Simulation summary

HSE06 gives the TiTaSb(001) surface in I4/mmm, No. 139 (7.1 Å thick) a density of states within about 0.2 eV of the Fermi level of 0.444 states/eV per atom.
HSE06 gives the (11-20) surface of CoAs2O6 in P-31m (7.2 Å film) (remark: not the ground state) a surface energy of 1.26 J/m2.